Calculated properties

Task: estimate the r2SCAN with HSE06 band edges result for the Cl_O defect in heidornite (B5Ca3ClH2Na2O18S2) (Wyckoff position 8f (0.22, 0.03, 0.39), at the chemical potential limit most favorable to the defect).
Answer: formation energy for EF in the middle of the band gap 3.48 eV

Q: What does r2SCAN give for C on Si's site next to Sn on Si's site in α-quartz SiO2 (P3221) (remark: the host may rearrange around C_Si–Sn_Si(-1))?
A: The pair binding energy (C_Si⁰ + Sn_Si⁻ -> (C_Si-Sn_Si)⁻, positive if bound) is 0.96 eV.

Q: What does r2SCAN with HSE06 band edges give for Al vacancy in InAl7N8 (Cm) (site 2a at 0.09 0 0.67)?
A: The number of unpaired electrons per defect of charge -2 is 1 and the number of unpaired electrons per defect of charge -3 is 0.00.

Q: What does r2SCAN with HSE06 band edges give for the N_S defect in Bi2CuKS4 (Cmc21) (on the 4a site, fractional coordinates 0, 0.27, 0.64) (remark: further charges may be stable)?
A: The ZPL (e⁻ capture at q = 0) is 1.29 eV, the reorganisation energy λ for electron capture by a centre of charge 0 is 0.44 eV, the ⟨ħω⟩ (e⁻ capture, initial q = 0) is 22 meV, the Huang–Rhys factor S (lower bound, electron capture, q = 0) is 19.8, the classical barrier height Eb for radiationless electron capture at defect charge 0 is 0.40 eV and the photoluminescence peak energy for radiative recombination of a conduction-band electron with the defect in charge state 0 is 0.85 eV.

Q: What does r2SCAN give for the Vac_Bi⁰ defect in anti-ThCr2Si2-type BiGd2O2 (Bi-rich)?
A: The formation enthalpy is 1.1 eV.

Q: What does HSE06 give for the (100) surface of BiCa4OP (I4mm) (BiCa4OP-terminated, with BiCa4OP beneath, from the bulk band edges)?
A: The conduction band minimum below the vacuum level is 2.1 eV.

Task: estimate the r2SCAN with HSE06 band edges result for the C_P defect in LaP6Si2 (Cmc21) (on the 4a site, fractional coordinates 0, 0.16, 0.72).
Answer: trap level Et − Ev (-/0) 0.43 eV and trap depth Ec − Et (-/0) 1.03 eV

Task: estimate the r2SCAN+U result for the (010) surface of iron sesquioxide (Pna21) (O-terminated, with half a plane of O and Fe beneath, from the bulk band edges).
Answer: conduction band minimum below the vacuum level 4.9 eV
Experiment gives Fe2O3 (α, R-3c) an electron affinity of 4.5 eV.

Q: What does r2SCAN give for a configurationally random alloy of Mg0.5Zn0.5SiP2 (I-42d)?
A: The formation energy from the elements is -0.5 eV/atom.

Q: What does r2SCAN+rVV10 give for the (011) surface of lead sulphide (Pnma) (Pb-terminated, with S beneath, from the bulk band edges)?
A: The VBM depth below vacuum is 4.8 eV.
As measured, PbS (Fm-3m) has an ionisation energy of 5 eV (photoemission threshold).

Task: estimate the r2SCAN with HSE06 band edges result for the Li_Ga defect in GaLiO6Si2 clinopyroxene (C2/c) (growth conditions giving the lowest defect formation energy) (remark: The perfect crystal gains by a distortion that a defect or a carrier set off in another calculation, so it is probably unstable at 0 K, and these numbers are for the undistorted form).
Answer: formation energy for EF in the middle of the band gap 1.12 eV

Q: What does r2SCAN with HSE06 band edges give for the F_O defect in Cd2HgO3 (R-3m) (Wyckoff site 3b, x = 0, y = 0, z = 0.5, at equilibrium with the host's decomposition phases) (remark: further charges may be stable)?
A: The formation energy for EF in the middle of the band gap is -0.60 eV.